| Compound | System | Theory | Remark | Quadrupole coupling C_Q of ⁷¹Ga [MHz] |
|---|---|---|---|---|
| amorphous InGaZnO4 of low density (5.53 g/cm³) | Ga atom (bonded to 4 O; 2.60 Å from the defect) at interstitial H (charge -1; as a hydroxyl; nearest metals In at 2.6 Å, Ga at 2.6 Å, Ga at 3.1 Å, In at 3.3 Å and Ga at 3.4 Å) | HSE06 on r2SCAN geometries | such values missed their lab check; a learned potential made the glass; metals trap two of the electrons, and in HSE06 such forms are almost never as stable as charge +1 | -22.1 |